Calculated properties

With r2SCAN on r2SCAN+rVV10 geometries, we obtain for reacted EtCOOH (split into C3H5O (on Ir and O) and OH (on Ir)) on Ir(111)-(2×2) with 0.25 ML of O in fcc sites (adsorbate coverage of 0.98 per nm²) (remark: other products may be lower) a Φ_(surface+adsorbate) of 5.06 eV.

Calculations on the adsorbed product of the step H2O → OH* + H* (H2O dissociates at a bond to H) on pristine Ru(0001) (adsorbate coverage of 0.99 per nm²) with r2SCAN on r2SCAN+rVV10 geometries (remark: the product may have lower forms) yield a Φ_(surface+adsorbate) of 4.59 eV.

Calculations on intact adsorbed HfI4 on pristine Mo(110) (adsorbate coverage of 0.89 per nm²) with r2SCAN on r2SCAN+rVV10 geometries (remark: partly dissociated, with a bond stretched by over 18%) yield a Φ_(surface+adsorbate) of 3.79 eV.

Calculations on reacted Si(OEt)4 (split into C6H15O3Si (on Al and Ru) and C2H5O (on Al and Ru)) on clean RuAl(110) (adsorbate coverage of 1.00 per nm²) with r2SCAN on r2SCAN+rVV10 geometries (remark: other products may be lower) yield a Φ_(surface+adsorbate) of 3.30 eV.